With GGA-PBEsol, we obtain for a substitutional Si impurity (SiAg) (site 1 of 2) in 4H-Ag (1 in 36) a density of states within about 0.4 eV of the Fermi level of 0.274 states/eV per atom.